DFT results

HSE06 predicts that a Ge atom (bonded to 2 Si at 2.39 to 2.69 Å and 2 Ge at 2.45 to 2.52 Å; 2.1 Å from the defect's centre; 6.6 Å into the Si0.5Ge0.5 from the interface) at a Ge vacancy (charge -2; 7.8 Å into the Si0.5Ge0.5 from the interface) in a stack of coherent epitaxial Si0.5Ge0.5 film on Si(001) (remark: one small model of the interface) has a ground-state intrinsic atomic orbital charge q_IAO of Ge of -0.13 e.